## Al0.933Ru0.067As in F-43m, No. 216, random substitutional alloy
HSE06 results
calculated bandgap energy: 0.93 eV

## (131)-oriented orthorhombic Fe3Pd2Pt surface in Cmmm, No. 65, terminated by Fe3Pd2Pt over Fe3Pd2Pt
r2SCAN results
average surface stress (fxx + fyy)/2 (positive in tension): 1.3 N/m

## zircon (ZrSiO4), nitrogen substitutional on oxygen adjacent to a fluorine substitutional on oxygen (N_{O}–F_{O})
HSE06 results
remark: F_O–N_O(+5) may not be converged; the host may rearrange around F_O–N_O(+5)
ε(2+/5+) − Ev: 0.89 eV
Ec − ε(2+/5+): 5.56 eV

## cubic ordered CdTe0.875Se0.125 in F-43m, No. 216, cadmium vacancy (V_{Cd}), reduced coordinates (0.62, 0.62, 0.62), position 16e
HSE06 results
ε(0/2+) − Ev: 0.30 eV
Ec − ε(0/2+): 1.10 eV
ε(-/0) − Ev: 0.43 eV
Ec − ε(-/0): 0.97 eV
ε(2-/-) − Ev: 0.51 eV
Ec − ε(2-/-): 0.89 eV

## monoclinic bismuth tetratitanate (Bi2Ti4O11) in C2/m, No. 12, neutral bismuth vacancy (V_{Bi}), Bi-rich growth conditions
r2SCAN results
formation energy: 5.73 eV

## (001)-oriented monoclinic Mg17GaAl11 surface in Cm, No. 8, terminated by half a plane of Mg over 2 Mg, 2 Al, Mg, 2 Mg, Mg and 3 Al and, on the other side, terminated by half a plane of Mg over 2 Al, Mg, 2 Mg, Mg and GaAl2
r2SCAN results
average surface energy of the two slab faces: 0.80 J/m^2
average of the principal surface stresses (mean of both faces, tension positive): 1.2 N/m

## MgCr2O4 in Cmcm, (130) surface, ending in O over Mg, from the bulk band edges
HSE06 results
electron affinity: 1.13 eV

## rhombohedral Na4HgP2 in R-3m, No. 166, native sodium interstitial (Na_{i}), growth conditions giving the lowest defect formation energy
r2SCAN+rVV10 with HSE06 band edges results
remark: further charges may be stable
defect formation energy with EF halfway between the VBM and CBM: 0.14 eV

## tetragonal AgCd2InSe4 in I-42m, No. 121, silver vacancy (V_{Ag})
DD-RSH-CAM results
remark: further charges may be stable
ε(-/+) − Ev: 0.25 eV
Ec − ε(-/+): 1.39 eV

## zircon-type YAsO4 in I41/amd, Y on As's site
r2SCAN with HSE06 band edges results
emission bandwidth at 300 K for electron capture by a center of charge -1: 0.64 eV

## (010)-oriented monoclinic Li8Bi2PdO10 surface in C2/m, No. 12, terminated by Li8Bi2PdO10 over Li8Bi2PdO10
r2SCAN results
specific surface energy: 0.67 J/m^2

## trigonal MoTeSe in P-3m1, No. 164
r2SCAN+rVV10 results
average volume per atom: 23.1 Å³ per atom

## tetragonal Ba4Zr3O10 in I4/mmm, No. 139, barium vacancy (V_{Ba}), 4e (0, 0, 0.3), under optimal growth conditions for forming this defect
r2SCAN with HSE06 band edges results
remark: further charges may be stable
defect formation energy with EF halfway between the VBM and CBM: 0.79 eV

## (20-1)-oriented monoclinic MoMn2P12 surface in C2/c, No. 15, terminated by P over P, P and P, from the bulk band edges
HSE06 results
electron affinity: 5.06 eV

## (010)-oriented orthorhombic ordered Sr0.5Ca0.5Ge surface in Pmc21, No. 26, terminated by SrGe over CaGe
r2SCAN results
specific surface energy: 0.85 J/m^2

## (010)-oriented orthorhombic Be2PN3 surface in Cmc21, No. 36, terminated by Be2PN3 over Be2PN3
r2SCAN results
energy of occupied surface states above the valence band maximum: 0.35 eV
offset of the empty surface band minimum below the bulk CBM: 1.77 eV
average surface stress (fxx + fyy)/2 (positive in tension): -0.9 N/m

## orthorhombic Y2TeSe2 in Immm, No. 71, fluorine substitutional on selenium (F_{Se})
r2SCAN+rVV10 with HSE06 band edges results
ε(0/+) − Ev: 2.11 eV
Ec − ε(0/+): 0.03 eV

## Na3La2(BO3)3 in Amm2, (010) surface, ending in LaB over O
r2SCAN results
surface relaxation Δz of the outer La atoms (relative to the slab center, outward positive): -0.08 Å
surface relaxation Δz of the outer B atoms (relative to the slab center, outward positive): -0.29 Å

## (110)-oriented cubic K3SbSe3 surface in P213, No. 198, terminated by Se over K, from the bulk band edges
r2SCAN+rVV10 results
ionization energy: 5.14 eV

## Y3BiO3 in C2/m, interstitial Y, in the growth that favours it most
r2SCAN with HSE06 band edges results
formation energy (charge +3, Fermi level at VBM): 5.65 eV
formation energy (charge +2, Fermi level at VBM): 5.32 eV
formation energy (charge +1, Fermi level at VBM): 5.11 eV
formation energy (charge 0, Fermi level at VBM): 4.79 eV
formation energy (charge -1, Fermi level at VBM): 4.89 eV
formation energy (charge -2, Fermi level at VBM): 5.03 eV

## cubic boron nitride (BN) in F-43m, No. 216, sulfur substitutional on nitrogen adjacent to a carbon substitutional on nitrogen (S_{N}–C_{N})
HSE06 results
ε(0/+) − Ev: 0.57 eV
Ec − ε(0/+): 5.22 eV

## (110)-oriented orthorhombic ordered Hg0.5Zn0.5Se surface in Pna21, No. 33, terminated by Hg over Se, from the bulk band edges
HSE06 results
electron affinity: 4.90 eV

## anti-K2NiF4-type Ca4Bi2O, fluorine substitutional on oxygen (F_{O})
HSE06 results
ε(0/+) − Ev: 1.43 eV
Ec − ε(0/+): 0.00 eV

## (001)-oriented triclinic zinc molybdate surface, terminated by 3 O over Zn
r2SCAN results
average surface stress (fxx + fyy)/2 (positive in tension): -0.2 N/m